Computed values

1. Sc<sub>2</sub>Co<sub>2</sub>Sn (No. 15): r²SCAN intraband plasma frequency 2.22 eV, rms Fermi velocity ⟨v_F²⟩^(1/2) 2.71 ×10⁵ m/s, resistivity–mean free path product (ρλ) 29.1 ×10⁻¹⁶ Ω m², min. plasma freq. 1.66 eV, maximum Drude plasma frequency 2.64 eV, ρλ product along the best axis 21.4 ×10⁻¹⁶ Ω m²
2. CsMnCr(CN)6 (F-43m): HSE06 calculated min. direct gap 3.16 eV
3. C<sub>12</sub>H<sub>8</sub>Cl<sub>2</sub>N<sub>2</sub> (No. 14): r2SCAN+rVV10 electron density-of-states effective mass 9.2 m_0, effective density of states for electrons at T = 300 K 7e+20 cm^-3, spacing of the two lowest CBs 0.00 eV, valence-band density-of-states effective mass 26 m_0, effective density of states at the valence band edge at 300 K 3.2e+21 cm^-3, E(VB) − E(VB−1) 0.00 eV
4. Co<sub>2</sub>RhAl<sub>3</sub> (No. 123): r²SCAN principal EFG component V<sub>zz</sub> at the Co site -1.15 ×10²¹ V/m², electric field gradient asymmetry η at the cobalt nucleus 0.00, absolute value of the nuclear quadrupole coupling constant of cobalt 11.7 MHz, highest zero-field quadrupole resonance frequency of the Co nuclei 2.51 MHz, principal EFG component V<sub>zz</sub> at the Rh site 1.37 ×10²¹ V/m², electric field gradient asymmetry η at the rhodium nucleus 0.00